Computed values

r²SCAN + spin-orbit coupling predicts that K3CuGe4 (Pmmn) has a valence spin splitting of 0.00 meV, a valence spin splitting coefficient α of 0.00 eV Å, a conduction spin splitting of 0.00 meV and a conduction spin splitting coefficient α of 0.00 eV Å.

r²SCAN gives LaMn2C2 (I4/mmm) a band centre from the Fermi level (filled shells, C 2p) of -4.00 eV.